Computed values

## ZrTi3Si4 (space group Pmmn), (112) surface
r²SCAN results
non-dissociative CH4 adsorption energy with the r2SCAN functional: -0.24 eV

## (104)-oriented Sn5Mg3O13 surface (space group P-1)
r²SCAN results
non-dissociative CH4 adsorption energy with the r2SCAN functional: -0.22 eV

## (11-20)-oriented Pt3TbH surface (space group R3m)
r²SCAN results
non-dissociative CH4 adsorption energy with the r2SCAN functional: -0.30 eV

## (11-20)-oriented AlNiY3O7 surface (space group P63)
r²SCAN results
non-dissociative CH4 adsorption energy with the r2SCAN functional: -0.36 eV

## (102)-oriented ZrCuSiAs-type ZnLaAsO surface
r²SCAN results
non-dissociative CH4 adsorption energy with the r2SCAN functional: -0.16 eV

## MgTa2O6 (space group P42/mnm), (100) surface
r²SCAN results
non-dissociative CH4 adsorption energy with the r2SCAN functional: -0.13 eV

## TaNbSi (space group Fmmm), (011) surface
r²SCAN results
non-dissociative CH4 adsorption energy with the r2SCAN functional: -0.27 eV

## Hf2Nb3Ge4 (space group Pnma), (101) surface
r²SCAN results
non-dissociative CH4 adsorption energy with the r2SCAN functional: -0.29 eV

## ZrTaN3 (space group Cmcm), (011) surface
r²SCAN results
non-dissociative CH4 adsorption energy with the r2SCAN functional: -0.09 eV

## CaThB4C4 (space group P4/mnc), (001) surface
r²SCAN results
non-dissociative CH4 adsorption energy with the r2SCAN functional: -0.25 eV

## perovskite YTiO3 (space group Pnma), (010) surface
r²SCAN results
non-dissociative CH4 adsorption energy with the r2SCAN functional: -0.18 eV

## (001)-oriented Ru2NiLa4Si surface (space group Pm)
r²SCAN results
non-dissociative CH4 adsorption energy with the r2SCAN functional: -0.13 eV

## (001)-oriented Bi11Ni6Co2Zr2Er9 surface (space group C2)
r²SCAN results
non-dissociative CH4 adsorption energy with the r2SCAN functional: -0.22 eV

## SmRhIn (space group P-62m), (11-21) surface
r²SCAN results
non-dissociative CH4 adsorption energy with the r2SCAN functional: -0.18 eV

## (102)-oriented Ti3HfO8 surface (space group P21)
r²SCAN results
non-dissociative CH4 adsorption energy with the r2SCAN functional: -0.29 eV

## (210)-oriented GaIrYb surface (space group Pnma)
r²SCAN results
non-dissociative CH4 adsorption energy with the r2SCAN functional: -0.23 eV

## (11-20)-oriented Mo6PrS8 surface (space group R-3)
r²SCAN results
non-dissociative CH4 adsorption energy with the r2SCAN functional: -0.25 eV

## (201)-oriented Tl2La3 surface (space group P4/mbm)
r²SCAN results
non-dissociative CH4 adsorption energy with the r2SCAN functional: -0.21 eV

## (100)-oriented OsRu3GeSi3 surface (space group P21)
r²SCAN results
non-dissociative CH4 adsorption energy with the r2SCAN functional: -0.19 eV

## Al2VO4 (space group P4122), (110) surface
r²SCAN results
non-dissociative CH4 adsorption energy with the r2SCAN functional: -0.26 eV

## (001)-oriented Hf15MgC8N8 surface (space group P1)
r²SCAN results
non-dissociative CH4 adsorption energy with the r2SCAN functional: -0.14 eV

## (0001)-oriented Ga2Rh7As3 surface (space group R-3m)
r²SCAN results
non-dissociative CH4 adsorption energy with the r2SCAN functional: -0.16 eV

## (010)-oriented Nb9Cr3S16 surface (space group P21)
r²SCAN results
non-dissociative CH4 adsorption energy with the r2SCAN functional: -0.49 eV

## AlVO3 (space group R-3), (01-12) surface
r²SCAN results
non-dissociative CH4 adsorption energy with the r2SCAN functional: -0.29 eV